Q: What does PET-OMAD-S (machine-learned potential) give for trigonal Ru3Ti2Al (P-3m1)?
A: The V/N is 13.7 Å^3/atom.

Q: What does B3LYP+SOC give for BaSrCdSb2 (Cm)?
A: The V/N is 38.1 Å^3/atom.